[r2SCAN+D4] NaCuC2 (space group P4/mmm), +2% biaxial strain in the (110) plane (remark: without LO-TO splitting): ω_max(Γ) = 1947 cm-1
[N12] orthorhombic Nb6CN5 (space group Amm2, orthorhombic): volume per atom = 11.2 Å³/atom